First-principles data

crystal  case  theory  remark  result
acidic Si–C hydrolysis (cluster: SiF₃-CH₃, model for: low-k SiCOH, etchant: aq. H₃O⁺)  3 extra explicit H2O, [etchant] = 1 M, associative pathway  DLPNO-CCSD(T)/CBS//B3LYP-D4 plus ωB97M-V/SMD solvation  this method missed its lab check; probably too high, as the hydronium must stay beside the bond  G(reactant complex) − G(separated reactants) at 25 °C 38.8 kJ mol⁻¹; first transition-state free energy with respect to infinitely separated reactants (silicon–oxygen bond formation and hydrogen transfer, 25 °C) 114.5 kJ mol⁻¹; Gibbs free energy of the first intermediate (adduct) relative to the separated reactants at 25 °C 92.7 kJ mol⁻¹; relative Gibbs energy of TS2 (Si-O formation and H transfer, 25 °C, separated reactants = 0) 133.2 kJ mol⁻¹; free energy of intermediate 2 (an adduct) with respect to the isolated reactants at 25 °C 108.1 kJ mol⁻¹; relative Gibbs energy of intermediate 3 (adduct, 25 °C, separated reactants = 0) 69.7 kJ mol⁻¹
aqueous oxidation of the Si-Si bond of SiH3-SiH3 (a cluster model of silicon) by peracetic acid  3 extra explicit waters, c(etchant) = 1 mol/L, oxidation in one step  PBE0-D3(BJ)/SMD//B3LYP-D4  this method missed its lab check  G(reactant complex) − G(separated reactants) at 25 °C 22.6 kJ mol⁻¹; Gibbs energy of the transition state relative to the separated reactants (2 Si-O bonds form, Si-Si breaks, O-O breaks and H transfer, 25 °C) 103.9 kJ/mol; product-complex free energy at 25 °C, referenced to the free reactants -456.5 kJ mol⁻¹
aqueous HF + HCl etch step that breaks the Si-O bond of the SiO₂ model cluster Si(OH)₃-OSi(OH)₃  associative mechanism, 3 additional explicit waters, preformed etchant complex at 1 mol/L  ωB97M-V/C-PCM//B3LYP-D4  this method missed its lab check  G(reactant complex) − G(separated reactants) at 25 °C 15.1 kJ mol⁻¹; first transition-state free energy with respect to infinitely separated reactants (silicon–fluorine bond formation and hydrogen transfer, 25 °C) 51.2 kJ mol⁻¹; Gibbs free energy of the first intermediate (adduct) relative to the separated reactants at 25 °C 25.4 kJ mol⁻¹; free energy of intermediate 2 (an adduct) with respect to the isolated reactants at 25 °C 15.4 kJ mol⁻¹; G(TS3, Si-O breaking) − ΣG(isolated reactants) at 25 °C 22.0 kJ mol⁻¹; product-complex free energy at 25 °C, referenced to the free reactants 0.7 kJ mol⁻¹
breaking of the germanium-germanium bond in Ge(GeH₃)(OH)₂-GeH₃ (a molecular model of germanium) by the OH⁻ ion in water  3 extra explicit H2O, [etchant] = 1 M, associative pathway  LC-ωPBE-D3(BJ)/SMD//B3LYP-D4  this method missed its lab check  G(reactant complex) − G(separated reactants) at 25 °C 17.9 kJ mol⁻¹; first transition-state free energy with respect to infinitely separated reactants (germanium–oxygen bond formation and hydrogen transfer, 25 °C) 44.9 kJ mol⁻¹; Gibbs free energy of the first intermediate (adduct) relative to the separated reactants at 25 °C 38.1 kJ mol⁻¹; relative Gibbs energy of TS2 (Ge-Ge cleavage, 25 °C, separated reactants = 0) 79.1 kJ mol⁻¹; ΔG(separated reactants → Int2) at 25 °C, with the bond cleaved and a new substituent on the central atom 67.1 kJ mol⁻¹; ΔG‡ for H transfer via TS3 measured from the separated reactants at 25 °C 87.2 kJ mol⁻¹
the aqueous cleavage of the Ge-H bond of GeH(GeH3)F-H (a cluster model of germanium) by F⁻  3 further explicit waters, etchant at 1 mol/L, associative path  r²SCAN-D4/SMD//B3LYP-D4  this method missed its lab check  G(reactant complex) − G(separated reactants) at 25 °C 33.6 kJ mol⁻¹; relative Gibbs energy of the intermediate adduct (25 °C, separated reactants taken as zero) 16.3 kJ mol⁻¹; ΔG(TS2, Ge–H cleavage + H transfer) vs. separated reactants at 25 °C 139.7 kJ mol⁻¹; product-complex free energy at 25 °C, referenced to the free reactants -8.7 kJ mol⁻¹
acid hydrolysis of the Si–N bond in the silicon nitride cluster model Si(NH₂)₂(OH)-NH₂ by H₃O⁺ in aqueous solution  3 extra explicit H2O, [etchant] = 1 M, associative pathway  ωB97M-V/SMD//B3LYP-D4  this method missed its lab check  G(reactant complex) − G(separated reactants) at 25 °C -22.6 kJ mol⁻¹; relative Gibbs energy of TS1 (Si-O formation, 25 °C, separated reactants taken as zero) -2.3 kJ mol⁻¹; G(TS2, 3 H transfers) − G(separated reactants) at 25 °C -3.3 kJ mol⁻¹; free energy of intermediate 2 (an adduct) with respect to the isolated reactants at 25 °C -83.0 kJ mol⁻¹; G(TS3, Si-N breaking) − ΣG(isolated reactants) at 25 °C -49.5 kJ mol⁻¹; product-complex free energy at 25 °C, referenced to the free reactants -127.3 kJ mol⁻¹
wet chemical oxidation of the Si-Ge bond in SiGe (cluster model SiH₂(OH)-Ge(SiH₃)₃) by HO₂⁻ in water  1 M etchant, +3 explicit H2O, multi-step oxidation  ωB97M-V/C-PCM//B3LYP-D4  this method missed its lab check  G(reactant complex) − G(separated reactants) at 25 °C -14.1 kJ mol⁻¹; relative Gibbs energy of TS1 (Si-O formation, 25 °C, separated reactants taken as zero) 15.5 kJ mol⁻¹; relative Gibbs energy of the intermediate adduct (25 °C, separated reactants taken as zero) -25.3 kJ mol⁻¹; G_rel of TS2 (Ge–O formation, Si–Ge and O–O scission, H-transfer, 25 °C, zero at isolated reactants) -2.4 kJ mol⁻¹; product-complex free energy at 25 °C, referenced to the free reactants -438.5 kJ mol⁻¹
Ge–H bond-breaking reaction between the HF₂⁻ anion and the Ge model cluster GeH(GeH₃)F-H with water as solvent  reactants plus 3 explicit H2O, etchant conc. 1 M, direct non-adduct route  ωB97M-V/SMD//B3LYP-D4  this method missed its lab check  G(reactant complex) − G(separated reactants) at 25 °C 18.4 kJ mol⁻¹; Gibbs energy of the transition state relative to the separated reactants (Ge-F forms, Ge-O forms, Ge-H breaks and 2 H transfers, 25 °C) 121.6 kJ/mol; product-complex free energy at 25 °C, referenced to the free reactants -11.3 kJ mol⁻¹
Ge–H bond-breaking reaction between the OH⁻ anion and the Ge model cluster Ge(GeH₃)₃-H with water as solvent  reactants plus 3 explicit H2O, etchant conc. 1 M, direct non-adduct route  LC-ωPBE-D3(BJ)/SMD//B3LYP-D4  this method missed its lab check  G(reactant complex) − G(separated reactants) at 25 °C 28.4 kJ mol⁻¹; G(intermediate) − G(separated reactants) at 25 °C (bond broken, new group on the center) 124.4 kJ mol⁻¹; Gibbs free energy of the second transition state (H transfer) relative to the separated reactants at 25 °C 132.9 kJ mol⁻¹; product-complex free energy at 25 °C, referenced to the free reactants 25.9 kJ mol⁻¹
the aqueous cleavage of the Sn-O bond of Sn(OH)3-OSn(OH)3 (a cluster model of SnO2) by F⁻  1 further explicit water, etchant at 1 mol/L, a path on which the metal first binds the new group  ωB97M-V/SMD//B3LYP-D4  this method missed its lab check; includes the metal's uptake of water; the metal may hold too few waters; with so few waters the separated reactants lie too high, so the etchant seems too reactive; forms with a further bridge, which can be much lower, were left out  G(reactant complex) − G(separated reactants) at 25 °C -50.4 kJ mol⁻¹; G(first intermediate) − G(separated reactants) at 25 °C (intermediate with the bond intact and a new non-water group on the metal) -96.2 kJ mol⁻¹; Gibbs free energy of the second transition state (H transfer) relative to the separated reactants at 25 °C -45.8 kJ mol⁻¹; Gibbs free energy of the second intermediate (bond intact, new non-water ligand on the metal) relative to the separated reactants at 25 °C -115.6 kJ mol⁻¹; G(TS3, Sn-O breaking) − ΣG(isolated reactants) at 25 °C -44.9 kJ mol⁻¹; product-complex free energy at 25 °C, referenced to the free reactants -48.2 kJ mol⁻¹
HF₂⁻-induced Si–H bond rupture in Si(SiH₃)(OH)₂-H (a molecular model of silicon) in aqueous media  3 extra explicit H2O, [etchant] = 1 M, associative pathway  r²SCAN-D4/SMD//B3LYP-D4  this method missed its lab check  G(reactant complex) − G(separated reactants) at 25 °C -0.7 kJ mol⁻¹; relative Gibbs energy of TS1 (Si-F formation, 25 °C, separated reactants taken as zero) 42.1 kJ mol⁻¹; relative Gibbs energy of the intermediate adduct (25 °C, separated reactants taken as zero) 21.0 kJ mol⁻¹; ΔG(TS2, Si–H cleavage + H transfer) vs. separated reactants at 25 °C 27.9 kJ mol⁻¹; product-complex free energy at 25 °C, referenced to the free reactants -97.5 kJ mol⁻¹
aqueous cleavage of the Si-Si bond of Si(BH3⁻)(SiH3)(OH)-SiH3 (a cluster model of silicon with boron) by OH⁻  3 extra explicit H2O, [etchant] = 1 M, associative pathway  r²SCAN-D4/SMD//B3LYP-D4  this method missed its lab check; continuum solvation is poor at so high a charge  G(reactant complex) − G(separated reactants) at 25 °C 3.9 kJ mol⁻¹; relative Gibbs energy of TS1 (Si-O formation, 25 °C, separated reactants taken as zero) 73.8 kJ mol⁻¹; Gibbs free energy of the first intermediate (adduct) relative to the separated reactants at 25 °C 66.0 kJ mol⁻¹; ΔG(separated reactants → Int2) at 25 °C, with the bond cleaved and a new substituent on the central atom 19.0 kJ mol⁻¹; ΔG‡ for H transfer via TS3 measured from the separated reactants at 25 °C 12.4 kJ mol⁻¹; product-complex free energy at 25 °C, referenced to the free reactants -67.6 kJ mol⁻¹
the aqueous oxidation of the Si-Si bond of SiH2(SiH3)-SiH3 (a cluster model of silicon) by HOCl  3 further explicit waters, etchant at 1 mol/L, one-step oxidation  PBE0-D3(BJ)/SMD//B3LYP-D4  this method missed its lab check  G(reactant complex) − G(separated reactants) at 25 °C 29.4 kJ mol⁻¹; Gibbs energy of the transition state relative to the separated reactants (2 Si-O bonds form, Si-Si breaks, O-Cl breaks and 2 H transfers, 25 °C) 96.9 kJ/mol; product-complex free energy at 25 °C, referenced to the free reactants -378.6 kJ mol⁻¹
Ge–H bond-breaking reaction between the OH⁻ anion and the Ge model cluster Ge(GeH₃)(OH)₂-H with water as solvent  3 extra explicit H2O, [etchant] = 1 M, associative pathway  ωB97M-V/C-PCM//B3LYP-D4  this method missed its lab check  G(reactant complex) − G(separated reactants) at 25 °C 6.3 kJ mol⁻¹; relative Gibbs energy of TS1 (Ge-O formation, 25 °C, separated reactants taken as zero) 28.3 kJ mol⁻¹; Gibbs free energy of the first intermediate (adduct) relative to the separated reactants at 25 °C 12.1 kJ mol⁻¹; ΔG_TS2 relative to the free reactants (Ge-H breaking, T = 25 °C) 83.2 kJ mol⁻¹; ΔG(separated reactants → Int2) at 25 °C, with the bond cleaved and a new substituent on the central atom 71.1 kJ mol⁻¹; free energy of the third transition state (2 hydrogen transfers) relative to the isolated reactants at 25 °C 83.3 kJ mol⁻¹
aqueous oxidation of the Si-Si bond of SiH2(OH)-SiH2PH2 (a cluster model of phosphorus-doped silicon) by peracetic acid  1 M etchant, +3 explicit H2O, multi-step oxidation  LC-ωPBE-D3(BJ)/SMD//B3LYP-D4  this method missed its lab check  G(reactant complex) − G(separated reactants) at 25 °C 15.5 kJ mol⁻¹; relative Gibbs energy of the intermediate adduct (25 °C, separated reactants taken as zero) 82.0 kJ mol⁻¹; Gibbs free energy of TS2 (Si–O bond formation, Si–Si and O–O bond cleavage) relative to the separated reactants at 25 °C 100.0 kJ mol⁻¹; product-complex free energy at 25 °C, referenced to the free reactants -515.3 kJ mol⁻¹
aqueous cleavage of the Si-O bond of Si(C2H5)(OH)2-OSiH3 (a cluster model of a low-k film or a silane's monolayer) by OH⁻  3 extra explicit H2O, [etchant] = 1 M, associative pathway  ωB97M-V/SMD//B3LYP-D4  this method missed its lab check  G(reactant complex) − G(separated reactants) at 25 °C -14.8 kJ mol⁻¹; relative Gibbs energy of TS1 (Si-O formation, 25 °C, separated reactants taken as zero) 51.6 kJ mol⁻¹; relative Gibbs energy of the intermediate adduct (25 °C, separated reactants taken as zero) 33.1 kJ mol⁻¹; ΔG_TS2 relative to the free reactants (Si-O breaking, T = 25 °C) 38.8 kJ mol⁻¹; product-complex free energy at 25 °C, referenced to the free reactants -8.0 kJ mol⁻¹